Computed values

Compound & Theory & Al-H distance in the transition state (breaking bond) [Å] & Magnitude of the transition state's imaginary frequency (rigid slab) [cm-1] & Net Bader charge on the adsorbate in the transition state [e] & Zero-point correction to the forward barrier [eV] \\
\hline
the reaction AlH2Cl* → AlHCl* + H* on Al-terminated NiAl(100) & rev-vdW-DF2 & 2.83 & 451 & -1.24 & -0.06 \\